{"formula": "ZnGa2GeN4", "sg": "Pmn21", "case": "temperature: 300, grain: 20", "xc": "DFT-r2SCAN", "LTC in the direction of easiest heat flow at 300 K from the phonon Boltzmann equation at the r2SCAN level [W m⁻¹ K⁻¹]": 93.85, "directionally averaged lattice thermal conductivity κl at 300 K for a monoisotopic composition (Peierls–Boltzmann equation, r2SCAN) [W m⁻¹ K⁻¹]": 98.41, "four-phonon scattering fraction for heat-carrying modes at 300 K from the Boltzmann transport equation with r2SCAN [%]": 3.6, "Λ50 at 300 K (phonon BTE, r2SCAN) [nm]": 540.4, "κ_lat along the a axis at 300 K from the phonon Boltzmann equation in r2SCAN [W m⁻¹ K⁻¹]": 88.61, "b-axis lattice thermal conductivity at 300 K from the Boltzmann transport equation with r2SCAN [W m⁻¹ K⁻¹]": 88.19}
{"formula": "NbAu2CuTe4", "sg": "No. 111", "case": "temperature: 300", "xc": "DFT-r2SCAN", "LTC in the direction of easiest heat flow at 300 K from the phonon Boltzmann equation at the r2SCAN level [W m⁻¹ K⁻¹]": 2.69, "directionally averaged lattice thermal conductivity κl at 300 K for a monoisotopic composition (Peierls–Boltzmann equation, r2SCAN) [W m⁻¹ K⁻¹]": 2.67, "four-phonon scattering fraction for heat-carrying modes at 300 K from the Boltzmann transport equation with r2SCAN [%]": 12.2, "Λ50 at 300 K (phonon BTE, r2SCAN) [nm]": 153.5, "κ_lat along the a axis at 300 K from the phonon Boltzmann equation in r2SCAN [W m⁻¹ K⁻¹]": 2.69, "b-axis lattice thermal conductivity at 300 K from the Boltzmann transport equation with r2SCAN [W m⁻¹ K⁻¹]": 2.69}
{"formula": "orthorhombic inverse perovskite Ca3SiO", "sg": "No. 62", "xc": "DFT-r2SCAN", "LTC in the direction of easiest heat flow at 300 K from the phonon Boltzmann equation at the r2SCAN level [W m⁻¹ K⁻¹]": 3.62}
{"formula": "Rh3SmO6", "sg": "No. 12", "case": "temperature: 300", "xc": "DFT-r2SCAN", "LTC in the direction of easiest heat flow at 300 K from the phonon Boltzmann equation at the r2SCAN level [W m⁻¹ K⁻¹]": 27.50, "directionally averaged lattice thermal conductivity κl at 300 K for a monoisotopic composition (Peierls–Boltzmann equation, r2SCAN) [W m⁻¹ K⁻¹]": 18.30, "four-phonon scattering fraction for heat-carrying modes at 300 K from the Boltzmann transport equation with r2SCAN [%]": 4.2, "Λ50 at 300 K (phonon BTE, r2SCAN) [nm]": 26.9, "κ_lat along the a axis at 300 K from the phonon Boltzmann equation in r2SCAN [W m⁻¹ K⁻¹]": 27.50, "b-axis lattice thermal conductivity at 300 K from the Boltzmann transport equation with r2SCAN [W m⁻¹ K⁻¹]": 19.60}